Calculated properties

ordered Zr0.5Ti0.5N in R-3m by DFT (PBEsol) → volume 10.6 Å³ per atom